First-principles data

According to r2SCAN, Ca$_3$InN$_3$ (No. 63) has an average Bader volume of Ca of 13.2 Å^3, an average Bader volume of In of 24.6 Å^3 and an average Bader volume of N of 18.4 Å^3. According to r2SCAN, VWNiIr (No. 47) has an average Bader volume of V of 9.2 Å^3, an average Bader volume of W of 14.4 Å^3, an average Bader volume of Ni of 11.4 Å^3 and an average Bader volume of Ir of 18.2 Å^3. According to r2SCAN, Na$_5$HgF$_8$ (No. 82) has an average Bader volume of Na of 7.8 Å^3, an average Bader volume of Hg of 14.9 Å^3 and an average Bader volume of F of 14.2 Å^3. At the r2SCAN+U+rVV10 level, UVI6 (C2/m) shows an average Bader volume of U of 21.6 Å^3, an average Bader volume of V of 13.1 Å^3 and an average Bader volume of I of 47.7 Å^3. At the r2SCAN level, K3EuSi3O8(OH)2 (Pnma) shows an average Bader volume of K of 20.3 Å^3, an average Bader volume of Eu of 15.4 Å^3, an average Bader volume of H of 1.5 Å^3, an average Bader volume of Si of 2.8 Å^3 and an average Bader volume of O of 17.9 Å^3. According to r2SCAN+U, La$_2$CoRhO$_6$ (No. 12) has an average Bader volume of La of 17.7 Å^3, an average Bader volume of Co of 8.2 Å^3, an average Bader volume of Rh of 10.6 Å^3 and an average Bader volume of O of 11.5 Å^3. At the r2SCAN level, La3Ni2PdSn3 (P-62m) shows an average Bader volume of La of 22.5 Å^3, an average Bader volume of Ni of 20.0 Å^3, an average Bader volume of Pd of 21.1 Å^3 and an average Bader volume of Sn of 25.6 Å^3. According to r2SCAN, CaPtGe (No. 14) has an average Bader volume of Ca of 13.8 Å^3, an average Bader volume of Pt of 27.8 Å^3 and an average Bader volume of Ge of 20.7 Å^3. At the r2SCAN+U level, NiMn(PO4)2 (R3) shows an average Bader volume of Ni of 9.5 Å^3, an average Bader volume of Mn of 6.6 Å^3, an average Bader volume of P of 2.8 Å^3 and an average Bader volume of O of 14.3 Å^3. At the r2SCAN level, Ba$_2$Pd$_4$ZnIn$_3$ (No. 115) shows an average Bader volume of Ba of 26.6 Å^3, an average Bader volume of Pd of 25.2 Å^3, an average Bader volume of Zn of 18.4 Å^3 and an average Bader volume of In of 22.5 Å^3. At the r2SCAN+U level, Ca$_2$AlMoO$_6$ (No. 14) shows an average Bader volume of Ca of 11.2 Å^3, an average Bader volume of Al of 3.2 Å^3, an average Bader volume of Mo of 9.1 Å^3 and an average Bader volume of O of 12.4 Å^3. According to r2SCAN, YMg$_3$Co$_8$ (No. 160) has an average Bader volume of Y of 14.2 Å^3, an average Bader volume of Mg of 5.8 Å^3 and an average Bader volume of Co of 16.9 Å^3. According to r2SCAN, ScAu$_4$ (No. 87) has an average Bader volume of Sc of 10.1 Å^3 and an average Bader volume of Au of 19.6 Å^3. According to r2SCAN, Ni6Cu3Zn (Cm) has an average Bader volume of Ni of 11.2 Å^3, an average Bader volume of Cu of 11.1 Å^3 and an average Bader volume of Zn of 10.7 Å^3. According to r2SCAN+rVV10, La$_2$NiCuBi$_4$ (No. 115) has an average Bader volume of La of 23.2 Å^3, an average Bader volume of Ni of 15.9 Å^3, an average Bader volume of Cu of 15.2 Å^3 and an average Bader volume of Bi of 32.8 Å^3. At the r2SCAN level, Nb6RuZn (I4/mmm) shows an average Bader volume of Nb of 16.6 Å^3, an average Bader volume of Ru of 21.3 Å^3 and an average Bader volume of Zn of 15.2 Å^3. At the r2SCAN level, ScAuZn$_{11}$ (No. 12) shows an average Bader volume of Sc of 12.9 Å^3, an average Bader volume of Au of 21.3 Å^3 and an average Bader volume of Zn of 14.8 Å^3. At the r2SCAN+rVV10 level, LaAlTe3 (Pnma) shows an average Bader volume of La of 23.0 Å^3, an average Bader volume of Al of 8.3 Å^3 and an average Bader volume of Te of 39.5 Å^3. At the r2SCAN level, HfZr$_2$Ni$_4$Bi$_2$Sb$_2$ (No. 121) shows an average Bader volume of Hf of 15.2 Å^3, an average Bader volume of Zr of 14.7 Å^3, an average Bader volume of Ni of 16.7 Å^3, an average Bader volume of Bi of 30.8 Å^3 and an average Bader volume of Sb of 27.3 Å^3. According to r2SCAN+rVV10, Tl$_3$PrNd$_2$Se$_6$ (No. 12) has an average Bader volume of Tl of 31.3 Å^3, an average Bader volume of Pr of 20.8 Å^3, an average Bader volume of Nd of 20.1 Å^3 and an average Bader volume of Se of 35.3 Å^3. According to r2SCAN, TlLa$_2$InO$_6$ (No. 14) has an average Bader volume of Tl of 15.2 Å^3, an average Bader volume of La of 18.5 Å^3, an average Bader volume of In of 11.4 Å^3 and an average Bader volume of O of 13.8 Å^3. According to r2SCAN, AgIn$_3$Sn (No. 69) has an average Bader volume of Ag of 21.4 Å^3, an average Bader volume of In of 25.5 Å^3 and an average Bader volume of Sn of 29.2 Å^3. According to r2SCAN, Hf$_3$Pd$_2$Zn$_4$ (No. 12) has an average Bader volume of Hf of 14.9 Å^3, an average Bader volume of Pd of 20.4 Å^3 and an average Bader volume of Zn of 15.4 Å^3. According to r2SCAN, Hf$_2$N$_2$Se (No. 164) has an average Bader volume of Hf of 11.4 Å^3, an average Bader volume of N of 13.3 Å^3 and an average Bader volume of Se of 25.6 Å^3. According to r2SCAN, MgZrNiZn (F-43m) has an average Bader volume of Mg of 5.6 Å^3, an average Bader volume of Zr of 15.6 Å^3, an average Bader volume of Ni of 22.2 Å^3 and an average Bader volume of Zn of 20.8 Å^3. At the r2SCAN level, C15 CaNi$_2$ (No. 227) shows an average Bader volume of Ca of 12.5 Å^3 and an average Bader volume of Ni of 16.3 Å^3. According to r2SCAN, Mg$_3$Ni$_9$GeC$_2$ (No. 164) has an average Bader volume of Mg of 5.9 Å^3, an average Bader volume of Ni of 14.6 Å^3, an average Bader volume of Ge of 17.7 Å^3 and an average Bader volume of C of 8.0 Å^3. According to r2SCAN, YNi$_2$B$_2$ (No. 15) has an average Bader volume of Y of 14.2 Å^3, an average Bader volume of Ni of 13.2 Å^3 and an average Bader volume of B of 9.7 Å^3. According to r2SCAN+U+rVV10, Rb$_2$VIBr$_5$ (No. 44) has an average Bader volume of Rb of 28.3 Å^3, an average Bader volume of V of 9.5 Å^3, an average Bader volume of I of 43.1 Å^3 and an average Bader volume of Br of 36.4 Å^3. According to r2SCAN+rVV10, Rb$_2$MnU$_2$S$_6$ (No. 12) has an average Bader volume of Rb of 28.3 Å^3, an average Bader volume of Mn of 12.4 Å^3, an average Bader volume of U of 19.5 Å^3 and an average Bader volume of S of 31.8 Å^3. At the r2SCAN+rVV10 level, Ba$_6$Ag$_2$Zn (No. 69) shows an average Bader volume of Ba of 42.0 Å^3, an average Bader volume of Ag of 43.6 Å^3 and an average Bader volume of Zn of 42.7 Å^3. At the r2SCAN level, CaY$_3$S$_4$ (No. 139) shows an average Bader volume of Ca of 12.6 Å^3, an average Bader volume of Y of 15.5 Å^3 and an average Bader volume of S of 28.0 Å^3.